Simulation summary

Within ωB97M-V/SMD//B3LYP-D4, the aqueous cleavage of the Si-Si bond of SiF3-SiH(SiH3)2 (a cluster model of silicon) by OH⁻ (3 further explicit waters, etchant at 1 mol/L, associative path) (remark: this method missed its lab check) is found to have a ΔEel (separated reactants → INT1 adduct) of -151.5 kJ/mol, an electronic energy change from the separated reactants to the second transition state, in which the Si–Si bond is cleaved of -97.1 kJ/mol, a relative electronic energy of the second intermediate (bond cleaved, new group at the center, separated reactants set to zero) of -106.3 kJ/mol, an electronic energy of the third transition state (hydrogen transfer) with respect to the separated reactants of -100.4 kJ/mol, an electronic energy of the third intermediate, bond-cleaved species carrying a new group on the central atom, measured from the separated reactants of -94.8 kJ/mol and an electronic energy of the fourth transition state (hydrogen transfer) relative to the isolated reactants of -87.7 kJ/mol.